Simulation summary

formula, case, method, remark, result
"a 3-atom Fe cluster on Si(100)-(2×1), with one H on each dimer atom", "lowest form found, including any reaction with the surface", PBEsol, "the same calculation in r2SCAN+rVV10 missed its lab check; an atom lies within the surface; it reacts with the surface, and a lower structure may well be missing", per-atom dissociation energy of the supported cluster into isolated adatoms 0.13 eV; energy per atom relative to the bulk metal 1.19 eV; Eb = (E_slab + n E_atom − E_cluster/slab)/n 4.47 eV
"a 5-atom Nb cluster on bare Ge(100), with buckled dimers (p(2×2))", "lowest form found, unreacted with the surface", rev-vdW-DF2, the same calculation in r2SCAN+rVV10 missed its lab check; may include a change of the surface itself; an atom lies within the surface; rests on an intact structure that is metastable against reacting with the surface, per-atom dissociation energy of the supported cluster into isolated adatoms 0.27 eV; dissociation energy for loss of one atom as an isolated adatom -0.34 eV